First-principles data

formula; case; functional; remark; average bond length for the stretching mode [Å]
amorphous SiO2 surface carrying 4.1 × 10¹⁴ OH/cm²; "band of the Si-O stretch of O bonded to Hf and Si (mixed with the Hf-O stretch of O bonded to Hf and Si; one mode per cell) at the reacting site before the step O-H* + O-HfI3* → (O)2HfI2* + HI (earlier: HfI4 binds at O-H and loses I as HI), A_cell = 1.5 nm²"; rev-vdW-DF2; one small patch, and a learned potential made the glass; 1.605
pristine W(110); "band of the W-O stretch of O bonded to C and two W (mixed with the skeletal bend at C bonded to O, Ru and three W; one mode per cell) at the reacting site after the step Ru(dmbd)(CO)3 → Ru(dmbd)(CO)2* + CO* (dmbd = 2,3-dimethylbutadiene), A_cell = 1.1 nm²"; GGA-PBEsol; the product may have lower forms; 2.225